HISS gives Ta on Hf's site next to interstitial H in HfZrO4 (Pc) (net spin 1 μB at charge -1 and 0 μB at charge -2, in a metastable form at charge -1) (remark: a lower electronic state was found; such barriers missed their lab check, and real ones can be far lower) a classical barrier to electron trapping by the defect in charge state -1, from configuration-coordinate curves of 0.04 eV and a non-radiative electron-capture barrier by Marcus theory, starting from charge state -1 of 0.03 eV.